DFT results

According to HSE, a Zn substitutional on Al in G-phase MnAl<sub>12</sub> (1 out of 24) has a mean density of states in a window of roughly ±0.4 eV centred on E<sub>F</sub> of 0.243 states/eV per atom.
According to r2SCAN+rVV10, a (110)-oriented Co<sub>8</sub>Si surface [I4/mmm] (slab thickness = 20.8 Å) has a calculated band gap E<sub>g</sub> of 0.0 eV.